RPBE//r²SCAN+rVV10 gives the reaction O-H* + InMe3 → O-InMe2* + CH4 (first ligand exchange) on OH-covered a-SiO2 with 4.1 OH sites per nm² (1.45 nm² cell) (remark: r2SCAN+rVV10 missed its lab check on barriers; one patch of a glass that a learned potential made) an activation energy from the adsorbed state of 0.47 eV, a transition state energy ETS referenced to the non-interacting reactants of 0.48 eV and a reverse activation barrier Ea,r with respect to the adsorbed products of 1.77 eV.
r²SCAN+rVV10 predicts that the reaction H(g) + Cl* → HCl(g) (abstraction by a radical) at a surface Si atom on Si(111) surface with Cl termination (1.15 nm² cell) (remark: this method missed its lab check on barriers) has an activation energy from the adsorbed state of 0.23 eV, a relative energy of the transition state (zero = separated reactants) of 0.17 eV, an Eb,rev referenced to the adsorbed products of 0.82 eV and an overall activation energy, largest rise from any state to a later one, with desorption included of 0.25 eV.